DFT results

Q: What does GGA-PBE give for a Pt$_{2}$GeCO$_{2}$(010) slab (Pc) (d$_{slab}$ = 10.8 Å)?
A: The calculated E$_{gap}$ is 0.52 eV.

Q: What does GGA-PBE give for Fe3Ni5 (Amm2)?
A: The average DOS within approximately ±0.4 eV of the Fermi level is 1.040 states/eV per atom, the spin polarization near E$_{F}$ is -48.51 % and the maximum spin magnetic moment on a single atom is 2.495 μ_B.

Task: estimate the r2SCAN meta-GGA result for the (11-20) surface of Ag2CuIn (P3m1) (7.4 Å film) (remark: doubtful).
Answer: average DOS within approximately ±0.2 eV of the Fermi level 0.333 states/eV per atom

Task: estimate the PET-OMat-S (machine-learned potential) result for a Cu3Ti-type Cu$_{3}$Sn(100) slab (d$_{slab}$ = 4.2 Å).
Answer: surface energy 0.97 J m-2

Task: estimate the HSE06@PBE result for a zirconium orthogermanate(100) slab (Cmmm) (d$_{slab}$ = 6.5 Å).
Answer: calculated E$_{g}$ (direct) 3.396 eV

Q: What does GGA-PBE give for a gold atom occupying a magnesium lattice site in MgCdSnSiO$_{6}$ (R3) (1 of 4 replaced) (remark: doubtful: it includes the strain energy of another functional's geometry)?
A: The substitution energy is 7.87 eV.

Task: estimate the GGA-PBEsol result for Hf$_{2}$TiSiO$_{8}$ (P2).
Answer: volume per atom 11.8 Å^3/atom

Task: estimate the r²SCAN+D3(BJ) result for a free-standing 2D crystal of copper monoselenide (P4/nmm) (2-layer stack).
Answer: average DOS within approximately ±0.2 eV of the Fermi level 0.721 states/eV per atom

Task: estimate the WC result for a Li$_{4}$SiGeO$_{6}$(010) slab (Cm) (d$_{slab}$ = 4.7 Å).
Answer: calculated E$_{gap}$ 4.13 eV

Q: What does SCAN give for an ordered MgTe$_{0.25}$Se$_{0.75}$(11-20) slab (R3m) (d$_{slab}$ = 6.5 Å) (remark: doubtful: it includes the strain energy of another functional's geometry)?
A: The surface energy is 0.50 J m-2.

Q: What does GGA-PBEsol give for Ba$_{2}$LaPO$_{6}$ (Fm-3m)?
A: The volume per atom is 13.7 Å^3/atom.

When bulk AlN (zinc blende, F-43m) is measured, the band gap is 5.34 eV (indirect).
Q: What does HSE06 hybrid DFT give for the (110) surface of AlN (F-43m) (9.3 Å film)?
A: The calculated E$_{gap}$ is 3.90 eV.